Simulation summary

## Sc5OsZn4 in R-3m
r2SCAN meta-GGA results
shear modulus: 53 GPa
Young's modulus: 134 GPa

## SrMg5Bi4 in P-3m1
r2SCAN+rVV10 results
shear modulus: 20 GPa
Young's modulus: 51 GPa

## Cu2Ga2Te3Se in No. 5
r2SCAN+rVV10 results
shear modulus: 29 GPa
Young's modulus: 75 GPa

## Ag2GaAlO4 in No. 164
r2SCAN meta-GGA results
shear modulus: 55 GPa
Young's modulus: 148 GPa

## Bi2(SeO3)3 in No. 14
r2SCAN meta-GGA results
shear modulus: 21 GPa
Young's modulus: 51 GPa

## Sc2WC2 in No. 12
r2SCAN meta-GGA results
shear modulus: 110 GPa
Young's modulus: 267 GPa

## SrNiTeO6 in No. 149
r2SCAN+rVV10 results
shear modulus: 56 GPa
Young's modulus: 144 GPa

## BaIn2P2 in No. 11
r2SCAN meta-GGA results
shear modulus: 29 GPa
Young's modulus: 71 GPa

## B2 PtAl in No. 221
r2SCAN meta-GGA results
shear modulus: 38 GPa
Young's modulus: 107 GPa

## Zr6Ti12O in No. 166
r2SCAN meta-GGA results
shear modulus: 44 GPa
Young's modulus: 116 GPa

## K2BaCdP2 in No. 26
r2SCAN meta-GGA results
shear modulus: 16 GPa
Young's modulus: 42 GPa

## Sc3Cu2Ga in P-3m1
r2SCAN meta-GGA results
shear modulus: 42 GPa
Young's modulus: 110 GPa